## bare TiN(100) slab, bis(ethylcyclopentadienyl)ruthenium adsorbed on a full inhibitor layer of methanesulfonic acid (bound by MeSO3H → CH3SO3* + ½ H2; 5.6 per nm²), less one molecule per cell,, 1.78 nm² cell
rev-vdW-DF2//r2SCAN+rVV10 results
remark: not checked against measurements
adsorption energy of the intact molecule, negative when bound: -0.72 eV

## amorphous HfO2 with 6.7 OH per nm², reaction [C7H17NO2Si]H* + Hf(NMe2)4 → [C7H17NO2Si]Hf(NMe2)3* + HNMe2 (Hf(NMe2)4 = tetrakis(dimethylamido)hafnium) at a full inhibitor layer of (3-aminopropyl)triethoxysilane (bound by APTES + H* → SiC7H18NO2* + C2H6O; 1.7 per nm²), 1.19 nm² cell, gas at 10 Pa
transition-state theory on optB88-vdW//r2SCAN+rVV10 results
remark: not checked against measurements; one patch of a glass that a learned potential made; with estimated vibrations
log10 of the net rate per site in s⁻¹ at 150 °C, ignoring competing reactions: 1.9
log10 of the net rate per site in s⁻¹ at 250 °C, ignoring competing reactions: 0.3
log10 of the net rate per site in s⁻¹ at 350 °C, ignoring competing reactions: -0.9

## dried non-crystalline SiO2 featuring exposed, strained Si sites and free OH groups at an areal density of 1.4 nm⁻², reaction [C4H9S]* + Ru(EtCp)2 → EtCp* + [C4H9S]Ru(EtCp) (Ru(EtCp)2 = bis(ethylcyclopentadienyl)ruthenium) at a full inhibitor layer of butanethiol (bound by BuSH → C4H9S* + H*; 0.7 per nm²), 1.45 nm² cell, gas at 10 Pa
transition-state theory on rev-vdW-DF2//r2SCAN+rVV10 results
remark: not checked against measurements; from a constrained structure, not a true saddle; one patch of a glass that a learned potential made; the slab has a lower form; with estimated vibrations
log10 of the rate constant from the adsorbed state in s⁻¹ at 250 °C: -17.0